DFT results

pair of bare Mo(110) and, as its reference, amorphous SiO2 with 4.1 OH/nm², initial uptake of dicarbonyl(methylcyclopentadienyl)(nitrosyl)molybdenum after the inhibitor acetylacetone (enol) (100 Pa; a full layer wherever it stays), p_precursor = 10 Pa | transition-state theory on r2SCAN+rVV10 (no better than guessing on published processes) (remark: this method missed its lab check on sticking probabilities; first steps on ideal surfaces, not a film's selectivity; one patch of a glass that a learned potential made; the slab has a lower form; this approach missed its lab check on selectivity; uptake on Mo(110) is rough) | log10 of the ratio of the uptake rate on Mo(110) to that on SiO2 at 150 °C -11.9 | log10 of the ratio of the uptake rate on Mo(110) to that on SiO2 at 250 °C -10.3 | log10 of the ratio of the uptake rate on Mo(110) to that on SiO2 at 350 °C -9.1